At the transition-state theory on optB88-vdW//r2SCAN+rVV10 (no better than guessing on published processes) level, the initial uptake of tricarbonyl(trimethylenemethane)ruthenium after the inhibitor 1,2,4-triazole (100 Pa; a layer with a one-molecule gap in each cell wherever it stays) on bare TiN(100) versus amorphous SiO2 with 4.1 OH per nm² (precursor at 10 Pa) (remark: r2SCAN+rVV10 missed its lab check on sticking probabilities; first steps on ideal surfaces, not a film's selectivity; one patch of a glass that a learned potential made; the limits are for a further step that takes 1 s or no time; the reference surface relaxed to a lower form; the slab has a lower form; this approach missed its lab check on selectivity; uptake on TiN(100) may be too low) shows a lower limit of log10 of the uptake rate on TiN(100) over that on SiO2 (250 °C) of -6.9 and a upper limit of log10 of the uptake rate on TiN(100) over that on SiO2 (250 °C) of -4.6.